Task: estimate the HSE06 result for CuAlGe2As4 (space group I-4) (wavelength: 193).
Answer: index of refraction at λ = 193 nm (HSE06) 1.69 and birefringence at 193 nm from the HSE06 band structure 0.007

Task: estimate the HSE06 result for IrGaSi6 (space group R-3, No. 148) (wavelength: 193).
Answer: index of refraction at λ = 193 nm (HSE06) 1.46 and birefringence at 193 nm from the HSE06 band structure 0.057

Task: estimate the HSE06 result for TaON (space group I41md, No. 109) (wavelength: 193).
Answer: index of refraction at λ = 193 nm (HSE06) 2.12 and birefringence at 193 nm from the HSE06 band structure 0.114

Q: What does HSE06 give for Li2Ba3Te2F4 (space group I4/mmm) (wavelength: 193)?
A: The index of refraction at λ = 193 nm (HSE06) is 1.80 and the birefringence at 193 nm from the HSE06 band structure is 0.197.

Task: estimate the HSE06 result for delafossite CuScO2 (space group R-3m) (wavelength: 193).
Answer: index of refraction at λ = 193 nm (HSE06) 1.79 and birefringence at 193 nm from the HSE06 band structure 0.246

Q: What does HSE06 give for TeO2 (space group Fdd2, No. 43) (wavelength: 193)?
A: The index of refraction at λ = 193 nm (HSE06) is 2.38 and the birefringence at 193 nm from the HSE06 band structure is 0.474.

Task: estimate the HSE06 result for Tl3MoF6 (space group C2/m, No. 12) (wavelength: 193).
Answer: index of refraction at λ = 193 nm (HSE06) 1.97 and birefringence at 193 nm from the HSE06 band structure 0.542

Q: What does HSE06 give for RbFeF6 (space group R-3, No. 148) (wavelength: 193)?
A: The index of refraction at λ = 193 nm (HSE06) is 2.16 and the birefringence at 193 nm from the HSE06 band structure is 0.079.